- ordered Ga0.75Al0.25P0.25As0.75 (Amm2, no. 38), neutral As interstitial (As_i), periodic cell with 32 atoms: PBE (remark: doubtful) total spin moment ms of the cell 0.333 Bohr magnetons, largest atomic spin magnetic moment 0.055 Bohr magnetons
- β-indium monoselenide, In-site Ge (GeIn), 1-in-16 replacement: PBE+D3(BJ) (remark: doubtful: the moment doesn't fit the electron count, so bands are partly filled on this k-mesh) total spin moment ms of the cell 0.761 Bohr magnetons, largest atomic spin magnetic moment 0.093 Bohr magnetons
- ordered Na0.5Li0.5NbO3 (R3, no. 146), neutral Nb-on-Li antisite defect (NbLi), periodic cell with 40 atoms: LAK (remark: doubtful: the moment doesn't fit the electron count, so bands are partly filled on this k-mesh) total spin moment ms of the cell 0.860 Bohr magnetons, largest atomic spin magnetic moment 0.135 Bohr magnetons
- α-lithium nitride, Li-site Pt (PtLi) (2-fold site), 1-in-24 doping, with +1% equibiaxial strain parallel to (0001): rSCAN total spin moment ms of the cell 1 Bohr magnetons, largest atomic spin magnetic moment 0.426 Bohr magnetons
- CdZnTe2 (P-4m2), Bi substituting for Te, 25% Bi: PW91 (remark: doubtful) total spin moment ms of the cell 0.118 Bohr magnetons, largest atomic spin magnetic moment 0.055 Bohr magnetons
- SnGeSiN4 (Pm, no. 6), neutral missing Sn atom (VSn) (site 1 of 2), periodic cell with 28 atoms: r2SCAN total spin moment ms of the cell 4 Bohr magnetons, largest atomic spin magnetic moment 0.699 Bohr magnetons
- Y2Ge2O7 (yttrium pyrogermanate) (C2/m, no. 12), Y-site Ti (TiY), 1-in-6 replacement: SCAN total spin moment ms of the cell 1 Bohr magnetons, largest atomic spin magnetic moment 0.880 Bohr magnetons
- Al3BSb2As2 (Pmm2), Ge substituting for B, 1 in 4: PBE (remark: doubtful) total spin moment ms of the cell 0.260 Bohr magnetons, largest atomic spin magnetic moment 0.040 Bohr magnetons
- AsSbSe3 (Pnma, no. 62), neutral missing As atom (VAs), periodic cell with 40 atoms: rVV10 (remark: doubtful: the moment doesn't fit the electron count, so bands are partly filled on this k-mesh) total spin moment ms of the cell 0.685 Bohr magnetons, largest atomic spin magnetic moment 0.123 Bohr magnetons
- 4H-SiC (P63mc), N substituting for C (site 2 of 2), 1 in 16: mBJ (remark: doubtful) total spin moment ms of the cell 0.183 Bohr magnetons, largest atomic spin magnetic moment 0.016 Bohr magnetons
- ScN (scandium nitride) (I4/mmm, no. 139), N-site Si (SiN), 1-in-16 doping, with -3% equibiaxial strain parallel to (001): LDA (remark: doubtful) total spin moment ms of the cell 0.000 Bohr magnetons, largest atomic spin magnetic moment 0.000 Bohr magnetons
- MgCr2O4 (magnesium chromite) (I41/amd, no. 141), neutral missing Mg atom (VMg), periodic cell with 28 atoms: PBEsol total spin moment ms of the cell 0.000 Bohr magnetons, largest atomic spin magnetic moment 2.171 Bohr magnetons
- ordered Ge0.75Si0.25 (P3m1, no. 156), neutral missing Si atom (VSi), periodic cell with 36 atoms: PBEsol (remark: doubtful) total spin moment ms of the cell 0.245 Bohr magnetons, largest atomic spin magnetic moment 0.023 Bohr magnetons
- CaMgF4 (P4/mmm, no. 123), Ca-site Na (NaCa), 1-in-4 replacement: PBE total spin moment ms of the cell 0.913 Bohr magnetons, largest atomic spin magnetic moment 0.056 Bohr magnetons
- AcCl3 (actinium chloride) (P63/m, no. 176), Ac-site Sr (SrAc), doped with 25% strontium: r2SCAN total spin moment ms of the cell 0.984 Bohr magnetons, largest atomic spin magnetic moment 0.109 Bohr magnetons
- alpha-silicon nitride, neutral N interstitial (N_i), periodic cell with 28 atoms: r2SCAN total spin moment ms of the cell 1 Bohr magnetons, largest atomic spin magnetic moment 0.281 Bohr magnetons
- Sn3GeO8 (Immm), Ga substituting for Sn (site 2 of 2), 1 in 6: PBEsol (remark: doubtful) total spin moment ms of the cell 0.167 Bohr magnetons, largest atomic spin magnetic moment 0.020 Bohr magnetons
- VOCl (vanadium(III) oxychloride) (Pmmn, no. 59), neutral interstitial Ar atom (Ar_i), 24-atom supercell at +1.5% (001) epitaxial strain: LDA+U total spin moment ms of the cell 16 Bohr magnetons, largest atomic spin magnetic moment 1.985 Bohr magnetons
- SnSSe (P3m1), neutral Se vacancy (site 1 of 2), 24-atom cell: LDA total spin moment ms of the cell 0.022 Bohr magnetons, largest atomic spin magnetic moment 0.003 Bohr magnetons
- ordered Cd0.5Zn0.5S0.5Se0.5 (P3m1, no. 156), neutral interstitial H atom (H_i), periodic cell with 36 atoms: PBE (remark: doubtful: the moment doesn't fit the electron count, so bands are partly filled on this k-mesh) total spin moment ms of the cell 0.780 Bohr magnetons, largest atomic spin magnetic moment 0.122 Bohr magnetons
- ordered Cd0.5Hg0.5S0.5Se0.5 (P3m1, no. 156), Se-site Sb (SbSe), 1-in-9 replacement: HSE06 total spin moment ms of the cell 1 Bohr magnetons, largest atomic spin magnetic moment 0.253 Bohr magnetons
- layered perovskite cesium antimony bromide, Sb-site Pb (PbSb), 1-in-4 replacement: PBE (remark: doubtful: the moment doesn't fit the electron count, so bands are partly filled on this k-mesh) total spin moment ms of the cell 0.555 Bohr magnetons, largest atomic spin magnetic moment 0.046 Bohr magnetons
- ordered Mg0.5Cd0.5Se0.75Te0.25 (P3m1, no. 156), neutral missing Mg atom (VMg) (next to 4 Se), periodic cell with 32 atoms: LDA (remark: doubtful: the moment doesn't fit the electron count, so bands are partly filled on this k-mesh) total spin moment ms of the cell 1.554 Bohr magnetons, largest atomic spin magnetic moment 0.157 Bohr magnetons
- ordered In0.75Ga0.25P0.5As0.5 (Pm, no. 6), neutral missing As atom (VAs) (next to 1 Ga and 3 In), periodic cell with 32 atoms: PBE (remark: doubtful) total spin moment ms of the cell 0.328 Bohr magnetons, largest atomic spin magnetic moment 0.073 Bohr magnetons